Compound, Space group, System, Functional, Remark, E_form [eV]
Cd₅ZnSTe₅, #25, "neutral missing Cd atom (v_Cd) (site 2 of 5), 24-atom cell, from the pure elements", r²SCAN+rVV10, doubtful: it includes the strain energy of another functional's geometry, 2.96
Ni₂Zr₃Ge₄, #12, "neutral missing Zr atom (v_Zr) (8-fold site), 27-atom cell, from the pure elements", DFT (PBEsol), -, 2.62
K₂NaSbCl₆, #146, "neutral Cl self-interstitial (Clᵢ), 30-atom cell, from the pure elements", DFT (PBEsol), -, 0.43
TaRhCuGa, #216, "neutral Ta-on-Ga antisite (Ta_Ga), 32-atom cell, from the pure elements", DFT (r2SCAN), -, 2.08
RbAgI₂, #119, "neutral missing Rb atom (v_Rb), 36-atom cell, from the pure elements", DFT (r2SCAN), -, 3.81
NbSi7C8, P-4m2, "neutral Nb vacancy, 64-atom cell, from the pure elements", r²SCAN-L, doubtful: it includes the strain energy of another functional's geometry, 2.13
LiCa₂RuO₆, #14, "neutral missing Ca atom (v_Ca), 40-atom cell, from the pure elements", DFT (r2SCAN), -, 8.65
K₂SnTeO₆, #146, "neutral missing O atom (v_O) (site 2 of 2), 30-atom cell, from the pure elements", DFT (r2SCAN), -, 3.07
TaNb₃W₂C₃, #156, "neutral W-on-Ta antisite (W_Ta), 36-atom cell, from the pure elements", hybrid DFT (HSE06), doubtful: it includes the strain energy of another functional's geometry, 1.25
In4Ga2P3As3, P-4m2, "neutral In-on-Ga antisite, 24-atom cell, from the pure elements", PET-OMat-S (machine-learned potential), -, 0.22
CuCrO2, Cmcm, "neutral Cu vacancy, 32-atom cell, from the pure elements", vdW-DF2, doubtful: it includes the strain energy of another functional's geometry, 0.60
Zr₅NbC₆, #12, "neutral missing C atom (v_C) (site 2 of 2), 36-atom cell, from the pure elements", r²SCAN+rVV10, -, 1.32
TiNi₇, #225, "neutral missing Ni atom (v_Ni) (next to 10 Ni and 2 Ti), 32-atom cell, Ti-rich", DFT (r2SCAN), -, 1.49
NbMo₂RuN₄, #156, "neutral missing Nb atom (v_Nb), 32-atom cell, from the pure elements", optB88-vdW, doubtful: it includes the strain energy of another functional's geometry, 2.57
Ti₆Al₂O, #225, "neutral missing Ti atom (v_Ti), 36-atom cell, from the pure elements", DFT (PBEsol), -, 2.56
Zr₃Co₂Zn, #123, "neutral N at an interstitial site (Nᵢ), 24-atom cell, from the pure elements", SevenNet-l3i5 (machine-learned potential), -, -2.19
MgAu₅Al, #123, "neutral missing Au atom (v_Au) (11-fold site), 28-atom cell, from the pure elements", OFR2, doubtful: it includes the strain energy of another functional's geometry, 1.00
WPtCu, #129, "neutral Cu-on-W antisite (Cu_W), 54-atom cell, from the pure elements", PET-MAD-S 1.6 (machine-learned potential), -, 0.32
La2Pd3IrSn4, P-4m2, "neutral Sn vacancy (site 1 of 3), 30-atom cell, from the pure elements", SevenNet-l3i5 (machine-learned potential), doubtful: the cell's symmetry or starting geometry may have kept it from a lower structure, 1.66
Fe₂Ir₅Rh₅, #2, "neutral Ir-on-Rh antisite (Ir_Rh) (next to 2 Fe, 8 Ir and 2 Rh), 36-atom cell, from the pure elements", SevenNet-l3i5 (machine-learned potential), not the ground state, -0.01
InSb₂O₄Br, #123, "neutral missing In atom (v_In), 32-atom cell, from the pure elements", hybrid DFT (HSE06), doubtful: it includes the strain energy of another functional's geometry, 6.65
SnZr₂MoS₈, #12, "neutral missing S atom (v_S) (next to 1 Sn and 2 Zr), 24-atom cell, from the pure elements", DFT (PBEsol), -, 1.75
Pd4NiCu3, P4/mmm, "neutral Cu vacancy (site 3 of 3), 32-atom cell, from the pure elements", MACE-MPA-0 (machine-learned potential), -, 1.18
ScTi₃As₂, #107, "neutral missing Sc atom (v_Sc), 30-atom cell, from the pure elements", DFT (PBEsol), -, 3.50
WMoRh2, I4/mmm, "neutral Mo-on-W antisite, 32-atom cell, from the pure elements", DFT (PBEsol), -, -0.01
Cd2ZnS2Se, R3, "neutral Zn vacancy (next to 4 S), 48-atom cell, from the pure elements", DFT (r2SCAN), -, 4.29
CrSnO4, I-4m2, "neutral Cr-on-Sn antisite, 30-atom cell, from the pure elements", DFT (PBEsol), -, -0.74
InAlPSb, #156, "neutral missing In atom (v_In), 36-atom cell, from the pure elements", PET-OMat-S (machine-learned potential), -, 0.52
BaSr₂Hf₃O₉, #123, "neutral Sr self-interstitial (Srᵢ), 30-atom cell, from the pure elements", DFT (r2SCAN), -, 7.63
Zr2Nb2Pd, I4/mmm, "neutral Zr vacancy, 25-atom cell, from the pure elements", DFT (r2SCAN), -, 3.00
Ta₃TiVC₅, #160, "neutral missing C atom (Va_C) (site 3 of 5), 40-atom cell, from the pure elements", DFT (r2SCAN), -, 1.07
GaAl5P6, P31m, "neutral Ga-on-Al antisite (site 1 of 2), 36-atom cell, from the pure elements", DFT-LDA, doubtful: it includes the strain energy of another functional's geometry, 0.47